{"compound": "surface reaction Ir(acac)3(ads) → Ir(acac)2(ads) + acac(ads) on Ir(211) at an initial H coverage of 5.5 nm⁻²", "system": "1.82 nm² cell, acac: acetylacetonate", "method": "optB88-vdW//rev-vdW-DF2", "remark": "the same calculation in rev-vdW-DF2 missed its lab check on clean surfaces' barriers; any barrier to entering the layer is left out; DFT didn't follow the whole path", "saddle-point energy with respect to the gaseous reactant [eV]": -0.80}
{"compound": "bond-breaking step MoOCl₃* → MoCl₃* + O* on aluminum-precovered molybdenum (110), 14.3 Al nm⁻²", "system": "1.12 nm² cell", "method": "rev-vdW-DF2", "remark": "this method missed its lab check on clean surfaces' barriers; further bonds break past the saddle", "saddle-point energy with respect to the gaseous reactant [eV]": -3.18, "TS energy shift, covered minus clean surface, gas-referenced [eV]": 1.62}